Calculated properties

According to GGA-PBEsol, YbWF6 (#225) has a formation energy of -2.81 eV/atom.
At the HSEsol level, LaYCu2O6 (#155) (remark: doubtful: the cell and its end members may not have kept one structure) shows an energy of mixing from LaCuO3 and YCuO3 in the R-3c structure of 12.05 meV/atom.
According to r²SCAN, In7PAs6 (#160) (pressure: 4 GPa) has a lowest optical phonon at the zone centre (negative if imaginary) of 25.17 cm⁻¹.
According to LDA, Zr2MoPt (#225) has a formation energy of -0.58 eV/atom.